Computed values

Within r²SCAN+U and HSE06, CrP2O7 [P21] is found to have a highest thickness-shear piezoelectric coupling K² of 1.9 %, a maximum effective transverse piezoelectric coefficient e31,f of 0.42 C/m2 and an energy harvesting figure of merit in the optimum orientation of 2.4 GPa. LuY₁₅O₂₄ [C2, no. 5] was studied in r2SCAN meta-GGA, where its highest thickness-shear piezoelectric coupling K² equals 0.0 %, its maximum effective transverse piezoelectric coefficient e31,f equals 0.02 C/m2 and its energy harvesting figure of merit in the optimum orientation equals 0 GPa. KIO₂F₂ [Pca2₁, no. 29] was studied in r2SCAN meta-GGA, where its highest thickness-shear piezoelectric coupling K² equals 5.8 %, its maximum effective transverse piezoelectric coefficient e31,f equals 0.21 C/m2 and its energy harvesting figure of merit in the optimum orientation equals 0.77 GPa. Within r²SCAN+rVV10 and r²SCAN, kesterite Ag₂ZnSnTe₄ is found to have a highest thickness-shear piezoelectric coupling K² of 0.4 %, a maximum effective transverse piezoelectric coefficient e31,f of 0.11 C/m2 and an energy harvesting figure of merit in the optimum orientation of 0.1 GPa.